SevenNet-l3i5 (machine-learned potential) run on Na3CaLuSe4 [P-43m] finished: G_Hill = 11.23 GPa, Hill Young's modulus E_H = 30.07 GPa, stiffness matrix element C11 = 46.11 GPa, stiffness matrix element C12 = 23.47 GPa, stiffness matrix element C44 = 11.17 GPa, Poisson's ratio (Hill) = 0.338
PW91 run on ScAlO3 (scandium orthoaluminate) [R-3c, No. 167] finished: calculated bandgap energy = 3.9 eV